At the r²SCAN+rVV10 level, wurtzite-type GaN containing Zr at 12.5% of cation sites and charge-balancing cation vacancies at 4.17% of cation sites (no applied stress, one SQS realization with cell contents Ga40Zr6N48) (remark: not checked against measurements) shows a low-frequency dielectric constant for E ⊥ c, clamped cell of 10.45 and a static dielectric constant parallel to c at constant strain, ε_∥^S of 14.72.
At the r²SCAN level, a Zn atom (neighbours O at 1.96, 1.97 and 2.01 Å; H at 1.75 Å; nearest metal Zn at 2.74 Å; 1.75 Å from the defect) at an O vacancy holding one H (charge +1; as H on metal; the missing O was bonded to 1 In and 3 Zn; nearest metals Zn at 1.9 Å, Zn at 2.0 Å, Zn at 2.2 Å, In at 2.4 Å and Zn at 3.0 Å) in amorphous In-Zn oxide (In:Zn = 1:1) (remark: such values missed their lab check; a learned potential made the glass) shows a QCC C_Q for Zn-67 of 24.8 MHz and a quadrupolar asymmetry parameter η_Q of 0.62.
At the PBEsol level, Y-substituted m-phase Hf0.5Zr0.5O2 (P21/c) with an Y cation fraction of 6.25% and a compensating O-vacancy fraction of 1.56% (coherent with the (001) plane of the polar phase at +1% biaxial strain, in its own most stable orientation, one SQS supercell (Hf15Zr15Y2O63)) (remark: not checked against measurements) shows a mean static dielectric constant at fixed strain of 19.6, a strain-clamped static relative permittivity normal to the film, longest cell axis out of plane and unique twofold axis in plane of 16.6, a one third of the trace of the optical dielectric tensor of 5.05, a smallest principal component of the clamped static dielectric tensor of 16.4, an intermediate principal value of the clamped static dielectric tensor of 21.0 and a largest principal static dielectric constant at fixed strain of 21.5.
At the B2GP-PLYP-D3(BJ)//ωB97X-D3(BJ) level, gaseous CH3I (name: iodomethane) shows a vertical ionisation energy (VIE) of 9.38 eV and a first adiabatic ionization energy of 9.31 eV.
At the detailed balance with unit sticking on rev-vdW-DF2 level, HCHO(ads) on Ir(111) (remark: this method missed its lab check on binding energies; some starts fell apart, so it may be short-lived) shows a base-10 logarithm of the desorption rate constant in s⁻¹ at 200 °C of 7.0, a base-10 logarithm of the desorption rate constant in s⁻¹ at 300 °C of 8.8 and a base-10 logarithm of the desorption rate constant in s⁻¹ at 400 °C of 10.0.
According to scalar-relativistic MP2, the Fe–Co pair (neutral atoms, isolated) (state: lowest found, energy reference: free atoms) (remark: not checked against measurements) has an interatomic potential energy U(r) at r = 0.6 Å of 574.1 eV, an interatomic potential energy U(r) at r = 0.7 Å of 312.2 eV, an interatomic potential energy U(r) at r = 0.9 Å of 100.9 eV, an interatomic potential energy U(r) at r = 1 Å of 55.19 eV and an interatomic potential energy U(r) at r = 2 Å of -1.265 eV.
At the LDA on r²SCAN+rVV10 geometries level, a free-standing (111) slab of polar orthorhombic (Pca21) HfO2 with 5 cation layers (polar axis ∥ c, uncapped, with in-plane lattice relaxation, areas quoted as cut) (remark: not checked against measurements; includes the effect of the field from its faces' net charge) shows a surface excess energy per unit area relative to the parent crystal, averaged over both sides of 1.592 J/m² and an E_rel (reference: bulk monoclinic P21/c) of 494.8 meV per cation.
According to RPBE on r²SCAN+rVV10 geometries, one Mg atom on free-standing graphene with a hexavacancy (one ring removed) (remark: the same calculation in r2SCAN+rVV10 missed its lab check) has an adsorption energy at the most stable site, relative to the isolated atom (positive = bound) of 4.30 eV and an energy of the most strongly bound site measured from the adatom state on the pristine sheet of -4.35 eV.
At the r²SCAN+rVV10 level, the band of the antisymmetric Si-H stretch of SiH2 bonded to Si (mixed with the Si-H stretch of SiH2 bonded to Ge and Si; one mode per cell) at the reacting site after the step Si2H6(g) → Si2H5* + H* (at the two atoms of one dimer (bare Si and bare Ge)) on clean Si(001)-(2×1) surface (2.4 nm² surface cell) (remark: the product may have lower forms) shows a harmonic frequency ω of 2219 cm^-1, an anharmonicity-corrected wavenumber (Morse model) of 2140 cm^-1 and a harmonic wavenumber ν̃ of the deuterated analogue (D instead of H) of 1603 cm^-1.
At the r²SCAN level, a freestanding NW (wire axis ∥ [110], D = 0.81 nm) of NiSi2 (Fm-3m) (15 atoms per unit cell, composition Ni5Si10, T = 300 K, transport along the wire axis, projected onto atomic spheres) (remark: magnetic here, unlike the bulk, perhaps spuriously; another spin state competes) shows a fraction of the ballistic conductance carried by undercoordinated atoms of 86.0 %.
According to PBE0-D3(BJ)/SMD//B3LYP-D4 with 12 explicit outer waters, the aqueous half-reaction [IrCl6]²⁻ + e⁻ ⇌ [IrCl6]³⁻ (remark: the method's mean absolute error on like measurements is 0.19 V) has an E° vs SHE of 1.01 V.
According to DLPNO-CCSD(T)/CBS//B3LYP-D4 plus ωB97M-V/SMD solvation, the aqueous oxidation of the Si-Si bond of Si(SiH3)2(OH)-SiH3 (a cluster model of silicon) by HO2⁻ (no further explicit waters, etchant at 1 mol/L, an alternative to the lowest path found, multistep oxidation) (remark: this method missed its lab check; rough, as a constrained structure stands in for a saddle; with so few waters the separated reactants lie too high, so the etchant seems too reactive) has an activation free energy at 25 °C (largest rise from the reactants or any earlier minimum) of 47.0 kJ/mol.
According to RPBE//rev-vdW-DF2, SiH2I2 adsorbed on the (10-12) facet of NbSi2 with Si as the terminating layer (remark: the same calculation in rev-vdW-DF2 missed its lab check; an adsorbate has partly split; some starts fell apart, so it may be short-lived) has an adsorption energy E_ads (negative = bound) of -0.36 eV and a formation energy (gas-phase references: HI, SiH4, H2) of -1.59 eV.
At the transition-state theory on rev-vdW-DF2//r²SCAN+rVV10 level, bis(cyclopentadienyl)dimethylhafnium adsorbed on a full inhibitor layer of acetic acid (bound by AcOH + OH* → C2H3O2* + H2O; 3.4 per nm²) on a-SiO2 with an OH site density of 4.1 sites/nm² (1.45 nm² periodic slab, gas held at 10 Pa) (remark: not checked against measurements; one patch of a glass that a learned potential made; the slab has a lower form; with estimated vibrations) shows a log10 of the equilibrium fractional coverage by the intact molecule at 250 °C, ignoring reactions of -8.1.
According to HSE06 on r²SCAN geometries, an O atom (neighbours Zn at 1.92 Å (which has 4 O), Zn at 1.95 Å (4 O), In at 2.04 Å (2 O); 3.54 Å from the defect) at an O vacancy holding one H (charge 0; as H on metal; the missing O was bonded to 2 In and 1 Ga; nearest metals Ga at 1.8 Å, In at 2.0 Å, In at 3.0 Å, Zn at 3.1 Å and In at 3.8 Å) in InGaZnO4 in a low-density amorphous state at 4.75 g/cm³ (remark: a learned potential made the glass; this form is never the stable one in HSE06) has an integrated s spin density within the atom's PAW sphere of 0.008 electrons and an on-site p spin magnetisation within the PAW radius of 0.119 electrons.
At the HSE06 on r²SCAN geometries level, an O atom (neighbours Ga at 1.87 Å (which has 3 O), Ga at 1.89 Å (4 O), In at 2.21 Å (5 O); 2.8 Å from the defect) at an O vacancy (charge +1; the missing O was bonded to 3 Ga; nearest metals Ga at 1.7 Å, Ga at 2.1 Å, Ga at 2.4 Å, Ga at 3.4 Å and In at 3.6 Å) in amorphous In-Ga-Zn-O (In:Ga:Zn = 1:4:1) (remark: a learned potential made the glass; this form is never the stable one in HSE06) shows an integrated s spin density within the atom's PAW sphere of 0.005 electrons and an on-site p spin magnetisation within the PAW radius of 0.031 electrons.
At the PBEsol level, the jump of one host Al atom into a neighboring Al vacancy in Pd2Al3 (P-3m1) (3.05 Å jump with fractional vector 0.33, 0.67, -0.35, from the 1a Al site to the 2d Al site) (remark: not checked against measurements) shows a saddle-point energy relative to the initial state of 0.69 eV and a migration energy of the reverse jump, E_m,rev of 1.00 eV.
According to rev-vdW-DF2, *MoCl5 → *MoCl4 + *Cl on Mo(110) predosed with oxygen to 10.7 atoms nm⁻² (supercell area of 1.12 nm²) (remark: the layer has a lower arrangement that the search missed; the layer rearranges into a higher form than its reference, and a lower one may exist; further bonds break past the saddle) has a Mo–Cl distance in the transition state, breaking bond of 3.18 Å, a modulus of the imaginary harmonic frequency of the transition structure on a rigid slab of 96 cm^-1, a total net Bader charge of the adsorbed species in the TS geometry of -0.59 e and a ZPE correction to the forward barrier of -0.01 eV.
According to ωB97X-D3(BJ), gaseous GaH2(NH3)⁻ (singlet, in loosely held pieces, anion of: amminedihydridogallium) has a zero point energy (ZPE) of 1.249 eV, a harmonic frequency of the softest vibrational mode of 106 cm^-1 and a highest harmonic frequency ω_max of 3598 cm^-1.
According to PBE0-D3(BJ)//ωB97X-D3(BJ), the gas-phase dissociation GeMe3(SiH3) → GeMe2(SiH3) + CH3 (remark: not checked against measurements) has a D_0 of 3.20 eV.
At the HSE06 on r²SCAN geometries level, a Ga atom (bonded to 5 O; 3.97 Å from the defect) at interstitial H (charge -1; as H on metal; nearest metals In at 1.7 Å, Zn at 1.9 Å, Ga at 2.3 Å, Ga at 2.9 Å and In at 3.3 Å) in amorphous In-Ga-Zn oxide (In:Ga:Zn = 1:3:2) (remark: such values missed their lab check; a learned potential made the glass; usually not the lowest form at this charge) shows a ⁷¹Ga quadrupole coupling constant (C_Q) of -8.1 MHz.
According to LDA, Mg-doped wurtzite Al0.75Sc0.25N with 6.25% cation substitution and compensating N vacancies on 2.08% of N sites (no applied stress, one SQS realization with cell contents Al33Sc12Mg3N47) (remark: the same calculation in r2SCAN+rVV10 missed its lab check) has a k_t^2 of 23.1 %.
At the r²SCAN + transition-state theory with a kT/h prefactor level, vacant O site near the boundary between non-crystalline SiO2 and non-crystalline InGaZnO4 (0.1 Å into the amorphous SiO2 from interface 2, total charge 0, reaction: the O vacancy + H2 → 2 H on its cations) (remark: one path at one site in one model; not checked against measurements) shows a log10 of the zero-point-energy-corrected forward reaction frequency in Hz (s⁻¹) at 125 °C of -3.8, a log10 of the zero-point-energy-corrected forward reaction frequency in Hz (s⁻¹) at 400 °C of 3.3, a log10 of the backward rate constant in s⁻¹, including ZPE correction, at 125 °C of -15.2 and a log10 of the backward rate constant in s⁻¹, including ZPE correction, at 400 °C of -3.5.
At the B2GP-PLYP-D3(BJ)//ωB97X-D3(BJ) level, gaseous CH2F2 (name: difluoromethane) shows a vertical ionisation energy (VIE) of 13.26 eV and a first adiabatic ionization energy of 12.52 eV.